Task: estimate the r2SCAN+rVV10 result for the reaction PH3(g) → PH2* + H* (dissociative adsorption; PH2 goes to the Al atom and H to the As atom) at two bonded surface atoms (bare Al and bare As) on unpassivated clean AlAs(110) surface (1.36 nm² cell).
Answer: Bader charge of the reacting As atom at the transition state -1.63 e, Bader charge of the reacting Al atom at the transition state 2.10 e, Bader charge of the reacting P atom at the transition state 0.51 e and Bader charge of the reacting H atom at the transition state 0.03 e

Task: estimate the r2SCAN+rVV10 result for the reaction CH3* + H* → CH4(g) (recombinative desorption) at two bonded surface atoms (Ga-CH3 and As-H) on otherwise adsorbate-free GaAs(110) surface (1.35 nm² cell).
Answer: Bader charge of the reacting As atom at the transition state -0.57 e, Bader charge of the reacting Ga atom at the transition state 0.87 e, Bader charge of the reacting H atom at the transition state 0.00 e and Bader charge of the reacting C atom at the transition state -0.39 e